Calculated properties

At the r²SCAN level, rhombohedral FeCo4 (R-3m, no. 166) shows a mean Bader basin volume (Fe) of 10.7 Å³ and a mean Bader basin volume (Co) of 11.3 Å³.